Simulation summary

Q: What does HSE06 hybrid DFT give for Al2PtBa in R3m?
A: The density of states within about 0.2 eV of the Fermi energy is 0.635 states/eV per atom and the ⟨vF⟩ is 3.892 10⁵ m/s.

Task: estimate the DFT (PBEsol) result for the (100) surface of SrZnOTe in Cmc21 (6.4 Å film).
Answer: electron affinity 2.64 eV